First-principles data

SnO2 (P3_221), (0001) surface, thickness t = 6.3 Å by GGA-PBE → ionization energy 7.61 eV; vs lab value: SnO2 (P42/mnm): ionisation energy = 8.6 eV
HfSSe (P3m1), 2D slab, 5 monolayers by LDA (remark: doubtful) → electron affinity 5.37 eV
ordered Na1.5Li1.5Bi (P-6m2) by GGA-PBE → lattice constant a 5.180 Å, lattice constant c 9.227 Å, density 3.933 g/cm³, mean distance to the nearest neighbour 3.013 Å, shortest distance between two atoms 2.990 Å
KH2OCl3 (Pc) by MACE-MPA-0 (machine-learned potential) → volume 24.0 Å³/atom
PtAu (R-3m), (10-10) surface, thickness t = 6.6 Å by GGA-PBEsol → work function 5.66 eV
HfSe2, 2D slab by LDA → electron affinity 5.88 eV
Ta2PdS6 (C2/m), neutral antisite palladium on the tantalum sublattice, 27 atoms/cell by rev-vdW-DF2 → density of states within about 0.4 eV of the Fermi level 0.203 states/eV per atom
ZnCdBi4O12 (Pm) by MACE-MPA-0+D3(BJ) (machine-learned potential) → volume 14.1 Å³/atom
ordered CdS0.5Se0.5 (R3m), selenium-site phosphorus, 1 out of 7 by GGA-PBE → lattice constant a 4.258 Å, lattice constant c 21.12 Å, mean distance from the doped site to its 4 nearest neighbours 2.522 Å, change in volume per atom -0.945 %
PtPdTe4 (P2_1/c), neutral palladium vacancy, 24-atom supercell, referenced to the pure elements by optB88-vdW (remark: doubtful: it includes the strain energy of another functional's geometry) → formation energy 0.38 eV
tetragonal zircon BiVO4 (I4_1/amd), (110) surface, thickness t = 5.2 Å by GGA-PBE → calculated band gap 3.19 eV
Bi4Te5S, sheet by GGA-PBE (remark: doubtful) → ionization energy 5.39 eV